First-principles data

Compound  Symmetry  Functional  Cell volume per atom [Å³/atom]
AuTaF6  P42/mcm  mBEEF  15.7
Sc2PdCuAl4  Amm2, No. 38  r2SCAN+SOC  16.7
LaY3C8  Immm, No. 71  PBEsol  14.3
Y3GeSe2  C2/m, No. 12  SevenNet-l3i5 (machine-learned potential)  24.9